DFT results

- Sc$_4$MgRu$_2$Ga [R-3m]: r²SCAN Im ε$_{inter}$ at ħω = 3 eV 14, Im ε$_{inter}$ at ħω = 5 eV 7.9
- RaCr$_2$(P$_2$O$_7$)$_2$ [P-1]: HSE computed electronic band gap 5.2 eV
- Sr3Rh2Zn9 [Immm]: r²SCAN formation enthalpy -0.3 eV atom⁻¹
- CaMgSn [P-62m]: r²SCAN ⟨q$_{Bader}$⟩(Ca) 1.36 e, ⟨q$_{Bader}$⟩(Mg) 1.40 e, ⟨q$_{Bader}$⟩(Sn) -2.75 e